Calculated properties

Calculations on the complex formed by F in an interstitial position and H in an interstitial position in monoclinic zirconium oxide (charge -1, spin 1/2, about C1 symmetry, nucleus: Zr with 7 O at 2.05 to 2.28 Å, 5.74 Å from the atom with the most spin) with PBEsol on HSE06 geometries (remark: hardly checked against measurements for such a metal; this charge is never the stable one; the orbital term is left out, and may be large; the isotropic part lacks core polarization) yield a Zr-91 spin-dipolar hyperfine constant A_dip (A∥ = A_iso + 2A_dip) of 0.45 MHz.